First-principles data

LiYSiO4 (P21/c), (12-1) surface, ending in O over O and 2 O, from the bulk band edges | HSE06 | valence band maximum below the vacuum level: 8.32 eV
ferrous hydroxychloride (No. 12), (11-1)-oriented surface, Cl termination above OH, from the bulk band edges | HSE06 | valence band maximum below the vacuum level: 5.21 eV
Ag2Nb4O11 (No. 167), (10-14)-oriented surface, 2 O termination above Nb2O, from the bulk band edges | r2SCAN | valence band maximum below the vacuum level: 6.76 eV
MoSe6W2 (No. 156), (0001)-oriented surface, Se termination above W, Se and Se, from the bulk band edges | HSE06 | valence band maximum below the vacuum level: 5.29 eV
orthorhombic zinc silicon nitride, (100)-oriented surface, N termination above ZnSi, N and N, from the bulk band edges | HSE06 | valence band maximum below the vacuum level: 6.96 eV
SmTiO3Cl (C2/m), (100) surface, ending in O over TiCl, from the bulk band edges | HSE06 (remark: 4f levels left out) | valence band maximum below the vacuum level: 8.57 eV
LiAlCl4 (P21/c), (010) surface, ending in Li over Cl, from the bulk band edges | r2SCAN | valence band maximum below the vacuum level: 8.32 eV
HKNO2P (No. 148), (0001)-oriented surface, H (out of KH) termination above O, N, P, K (out of KH) and O, from the bulk band edges | HSE06 | valence band maximum below the vacuum level: 7.75 eV
BiCaO3 (No. 14), (001)-oriented surface, CaO termination above CaO, from the bulk band edges | HSE06 | valence band maximum below the vacuum level: 4.50 eV
BaCoP2O7 (P-1), (010) surface, ending in O over O and O, from the bulk band edges | HSE06 | valence band maximum below the vacuum level: 7.49 eV
wurtzite-stannite Cu2MgS4Si, (120)-oriented surface, CuS termination above Mg, S and S, from the bulk band edges | HSE06 | valence band maximum below the vacuum level: 5.75 eV
MgO6RhSr2 (No. 87), (110)-oriented surface, O termination above MgRhO2, from the bulk band edges | HSE06 | valence band maximum below the vacuum level: 6.72 eV
AlGaO4Zn (No. 74), (110)-oriented surface, half a plane of Zn termination above 2 O, from the bulk band edges | r2SCAN | valence band maximum below the vacuum level: 6.82 eV
InSbS4 (Imma), (101) surface, ending in half a plane of Sb over 3 S, from the bulk band edges | HSE06 | valence band maximum below the vacuum level: 6.24 eV
Ag2AlGaS4 (No. 82), (101)-oriented surface, Ag termination above S, Ag, S and Ga, from the bulk band edges | r2SCAN | valence band maximum below the vacuum level: 5.89 eV
C9H4MnN2O4 (No. 14), (001)-oriented surface, H (out of CH2) termination above N (out of NH), C, H (out of NH), C, N, CH (out of CH2) and C, from the bulk band edges | HSE06 | valence band maximum below the vacuum level: 7.08 eV
CoN2Sr2 (No. 139), (001)-oriented surface, Sr termination above N, from the bulk band edges | HSE06 | valence band maximum below the vacuum level: 2.87 eV
SeTeZn2 (No. 115), (100)-oriented surface, ZnSe termination above ZnTe, from the bulk band edges | r2SCAN+rVV10 | valence band maximum below the vacuum level: 5.49 eV
Ca3Cu2O5 (Immm), (001) surface, ending in O over Ca, from the bulk band edges | r2SCAN | valence band maximum below the vacuum level: 3.55 eV
cubic perovskite potassium manganese fluoride (No. 221), (100)-oriented surface, KF termination above MnF2, from the bulk band edges | HSE06 | valence band maximum below the vacuum level: 5.27 eV
barium diselenide (No. 15), (20-1)-oriented surface, Se termination above Ba, from the bulk band edges | r2SCAN+rVV10 | valence band maximum below the vacuum level: 4.16 eV
In2P4Sr3 (No. 58), (010)-oriented surface, Sr termination above P, from the bulk band edges | r2SCAN+rVV10 | valence band maximum below the vacuum level: 2.95 eV
Ca6GaN5 (No. 193), (0001)-oriented surface, half a plane of Ca termination above GaN3, from the bulk band edges | HSE06 (remark: The ionisation energy lies outside the usual range, so it may be wrong) | valence band maximum below the vacuum level: 1.99 eV
Be2SeS (I-42d), (110) surface, ending in Be2SeS over Be2SeS, from the bulk band edges | r2SCAN | valence band maximum below the vacuum level: 6.40 eV
CaSb2SrZn (No. 36), (010)-oriented surface, Sr termination above Sb, from the bulk band edges | r2SCAN+rVV10 | valence band maximum below the vacuum level: 2.64 eV
zincochromite (zinc chromite), (110)-oriented surface, half a plane of O termination above half a plane of Cr, half a plane of O and ZnCrO2, from the bulk band edges | r2SCAN+U | valence band maximum below the vacuum level: 6.12 eV
In3RbS5 (No. 10), (001)-oriented surface, half a plane of Rb termination above S, from the bulk band edges | r2SCAN+rVV10 | valence band maximum below the vacuum level: 5.35 eV
AgKSe (No. 129), (001)-oriented surface, K termination above Se, from the bulk band edges | HSE06 | valence band maximum below the vacuum level: 2.69 eV
Ba12FeSi3S20 (Pm), (010) surface, ending in 2 Ba over S, from the bulk band edges | HSE06 | valence band maximum below the vacuum level: 3.89 eV
Bi3NbO7 (No. 2), (010)-oriented surface, Bi termination above Bi and O, from the bulk band edges | HSE06 | valence band maximum below the vacuum level: 4.68 eV
B2F10HPr (No. 11), (001)-oriented surface, 2 F (out of HF3) termination above B, F, F, HF (out of HF3) and F, from the bulk band edges | HSE06 (remark: 4f levels left out) | valence band maximum below the vacuum level: 13.39 eV
CaCl2·6H2O (P321), (0001) surface, ending in 3 H over 3 O, from the bulk band edges | r2SCAN+rVV10 | valence band maximum below the vacuum level: 7.65 eV